DFT results

With r²SCAN+U shifted to the HSE06 gap, we obtain for inverse spinel NiGa2O4 (space group Imma) a n∞ of 1.93, an optical permittivity ε_opt of 3.72, a refractive index at 589 nm of 1.97, a zero-frequency electronic birefringence Δn(0) of 0.019, a refractive-index anisotropy at 589 nm of 0.025 and a V-number of 34.

With r²SCAN shifted to the HSE06 gap, we obtain for Ca1 F8 Na2 Nb1 (space group I-4m2) a n∞ of 1.51, an optical permittivity ε_opt of 2.29, a refractive index at 589 nm of 1.55, a zero-frequency electronic birefringence Δn(0) of 0.013, a refractive-index anisotropy at 589 nm of 0.039 and a direct absorption edge (α = 1 μm⁻¹) of 2.20 eV.

With r²SCAN shifted to the HSE06 gap, we obtain for In1 La5 S8 (space group I-4) a n∞ of 2.80, an optical permittivity ε_opt of 7.84, a refractive index at 589 nm of 3.38, a zero-frequency electronic birefringence Δn(0) of 0.030, a refractive-index anisotropy at 589 nm of 0.267 and a direct absorption edge (α = 1 μm⁻¹) of 1.99 eV.

With r²SCAN+U shifted to the HSE06 gap, we obtain for KMn(HCO2)3 (space group C2/c) a n∞ of 1.56, an optical permittivity ε_opt of 2.44, a refractive index at 589 nm of 1.58, a zero-frequency electronic birefringence Δn(0) of 0.100, a refractive-index anisotropy at 589 nm of 0.106 and a V-number of 48.